Computed values

Compound  Symmetry  Case  Method  Result
Na2PO3  C2/m  (110) facet  DFT (r2SCAN)  ionization potential 5.20 eV
NiGa5  I4/mcm  (100) facet, spin-restricted  DFT (r2SCAN)  surface energy per unit area 0.87 J/m²